PBE0-D3(BJ)/SMD//B3LYP-D4 predicts that the aqueous cleavage of the Si-H bond of Si(OSiH3)3-H (a cluster model of silicon's native oxide) by HF2⁻ (3 further explicit waters, etchant at 1 mol/L, associative path) (remark: this method missed its lab check) has a free energy of the pre-reaction complex with respect to the isolated reactants at 25 °C of 36.9 kJ mol⁻¹, a Gibbs energy of the first transition state relative to the separated reactants (Si-F forms and Si-O forms, 25 °C) of 94.8 kJ/mol, a Gibbs free energy of the first intermediate (adduct) relative to the separated reactants at 25 °C of 81.2 kJ mol⁻¹, a G(INT2, adduct) − G(separated reactants) at 25 °C of 41.9 kJ mol⁻¹, a Gibbs energy of the third transition state relative to the separated reactants (Si-H breaks and H transfer, 25 °C) of 84.0 kJ/mol and a free energy of the product complex with respect to the isolated reactants at 25 °C of -61.6 kJ mol⁻¹.

ωB97M-V/SMD//B3LYP-D4 gives the aqueous cleavage of the Si-Sn bond of SiH2(OH)-SnH3 (a cluster model of SiGeSn) by HF2⁻ (3 further explicit waters, etchant at 1 mol/L, direct path with no adduct) (remark: this method missed its lab check) a free energy of the pre-reaction complex with respect to the isolated reactants at 25 °C of 20.8 kJ mol⁻¹, a Gibbs energy of the first transition state relative to the separated reactants (Si-F forms, Si-Sn breaks and 2 H transfers, 25 °C) of 57.5 kJ/mol, a Gibbs energy of the first intermediate relative to the separated reactants (with the bond broken and a new group on the center, 25 °C) of -8.9 kJ/mol, a ΔG<sub>TS2</sub> (Si-F bond forming + H transfer, T = 25 °C, relative to the free reactants) of 10.1 kJ mol⁻¹, a ΔG of the second intermediate vs. separated reactants (bond broken, new group bound to the center, 25 °C) of -8.0 kJ mol⁻¹ and a G(Int3) − G(separated reactants) at 25 °C (Int3: bond cleaved, new group on the centre) of -21.5 kJ mol⁻¹.

ωB97M-V/SMD//B3LYP-D4 predicts that the aqueous cleavage of the Si-N bond of SiF3-N(SiH3)2 (a cluster model of silicon nitride) by HF2⁻ (3 further explicit waters, etchant at 1 mol/L, associative path) (remark: this method missed its lab check) has a free energy of the pre-reaction complex with respect to the isolated reactants at 25 °C of 25.5 kJ mol⁻¹, a Gibbs free energy of the first intermediate (adduct) relative to the separated reactants at 25 °C of -25.1 kJ mol⁻¹, a ΔG<sub>TS2</sub> (Si-F bond forming + H transfer, T = 25 °C, relative to the free reactants) of 1.8 kJ mol⁻¹, a G(INT2, adduct) − G(separated reactants) at 25 °C of -13.6 kJ mol⁻¹, a TS3 Gibbs energy vs. free reactants (2 H transfers, 25 °C) of -5.1 kJ mol⁻¹ and a G(INT3, adduct) − G(separated reactants) at 25 °C of -71.1 kJ mol⁻¹.

PBE0-D3(BJ)/SMD//B3LYP-D4 gives the aqueous cleavage of the Si-N bond of Si(OPO(OH)2)(OH)2-NHSiH3 (a cluster model of nitride in phosphoric acid) by H3PO4 (3 further explicit waters, etchant at 1 mol/L, associative path) (remark: this method missed its lab check) a free energy of the pre-reaction complex with respect to the isolated reactants at 25 °C of -17.3 kJ mol⁻¹, a free energy of TS1 with respect to the isolated reactants at 25 °C (Si–O formation with 2 H transfers) of -2.2 kJ mol⁻¹, a free energy ΔG of the reaction intermediate referenced to infinitely separated reactants (adduct, 25 °C) of -38.3 kJ mol⁻¹, a Gibbs free energy change ΔG on going from the separated reactants to the second TS (Si–N scission) at 25 °C of -10.6 kJ mol⁻¹ and a free energy of the product complex with respect to the isolated reactants at 25 °C of -84.2 kJ mol⁻¹.

DLPNO-CCSD(T)/CBS//B3LYP-D4 plus ωB97M-V/SMD solvation gives the aqueous cleavage of the Si-Si bond of SiH(OH)-SiH2 in the ring SiH(OH)(SiH2)3 (a cluster model of amorphous silicon) by HF2⁻ (3 further explicit waters, etchant at 1 mol/L, associative path) (remark: this method missed its lab check) a free energy of the pre-reaction complex with respect to the isolated reactants at 25 °C of 26.8 kJ mol⁻¹, a Gibbs free energy of the first transition state (Si-F bond formation) relative to the separated reactants at 25 °C of 50.8 kJ mol⁻¹, a Gibbs free energy of the first intermediate (adduct) relative to the separated reactants at 25 °C of 25.3 kJ mol⁻¹, a ΔG‡ of TS2 (Si–Si scission, 25 °C) measured from the separated reactants of 31.3 kJ mol⁻¹, a ΔG of the second intermediate vs. separated reactants (bond broken, new group bound to the center, 25 °C) of 3.4 kJ mol⁻¹ and a TS3 Gibbs energy vs. free reactants (2 H transfers, 25 °C) of 18.1 kJ mol⁻¹.

LC-ωPBE-D3(BJ)/SMD//B3LYP-D4 predicts that the aqueous oxidation of the Si-Si bond of Si(OH)3-SiH3 (a cluster model of silicon) by H2O2 (no further explicit waters, etchant at 1 mol/L, multistep oxidation) (remark: this method missed its lab check) has a free energy of the pre-reaction complex with respect to the isolated reactants at 25 °C of 23.3 kJ mol⁻¹, an activation free energy ΔG‡ from the isolated reactants to TS1 at 25 °C (H transfer with formation of the Si-O bond) of 126.5 kJ mol⁻¹, a free energy ΔG of the reaction intermediate referenced to infinitely separated reactants (adduct, 25 °C) of 85.7 kJ mol⁻¹, a G(TS2) − G(separated reactants) for Si–O bond making, Si–Si and O–O bond breaking and H transfer at 25 °C of 125.2 kJ mol⁻¹ and a free energy of the product complex with respect to the isolated reactants at 25 °C of -525.6 kJ mol⁻¹.

ωB97M-V/SMD//B3LYP-D4 predicts that the Si-Si oxidation step for Si in HCl/H<sub>2</sub>O<sub>2</sub>/H2O solution (cluster model: Si(SiH<sub>3</sub>)<sub>2</sub>(OH)-SiH<sub>3</sub>) (3 further explicit waters, etchant at 1 mol/L, its parts already together, multistep oxidation) (remark: this method missed its lab check) has a free energy of the pre-reaction complex with respect to the isolated reactants at 25 °C of 20.1 kJ mol⁻¹, an activation free energy ΔG‡ from the isolated reactants to TS1 at 25 °C (H transfer with formation of the Si-O bond) of 102.7 kJ mol⁻¹, a free energy ΔG of the reaction intermediate referenced to infinitely separated reactants (adduct, 25 °C) of 97.4 kJ mol⁻¹, a TS2 free energy at 25 °C referenced to infinitely separated reactants (Si-O bond making, Si-Si and O-O bond breaking, 2 H transfers) of 115.7 kJ mol⁻¹ and a free energy of the product complex with respect to the isolated reactants at 25 °C of -511.5 kJ mol⁻¹.

LC-ωPBE-D3(BJ)/SMD//B3LYP-D4 gives the cleavage of the Si–Ge bond by aqueous F⁻ in the Si(OH)<sub>3</sub>-GeH<sub>3</sub> cluster model of SiGe (3 further explicit waters, etchant at 1 mol/L, associative path) (remark: this method missed its lab check) a free energy of the pre-reaction complex with respect to the isolated reactants at 25 °C of 17.9 kJ mol⁻¹, a Gibbs free energy of the first transition state (Si-F bond formation) relative to the separated reactants at 25 °C of 44.7 kJ mol⁻¹, a Gibbs free energy of the first intermediate (adduct) relative to the separated reactants at 25 °C of 34.5 kJ mol⁻¹, a Gibbs free energy change ΔG on going from the separated reactants to the second TS (Si–Ge scission) at 25 °C of 54.4 kJ mol⁻¹, a ΔG of the second intermediate vs. separated reactants (bond broken, new group bound to the center, 25 °C) of 27.3 kJ mol⁻¹ and a Gibbs energy ΔG of transition state 3 (hydrogen transfer step) with respect to infinitely separated reactants at 25 °C of 35.7 kJ mol⁻¹.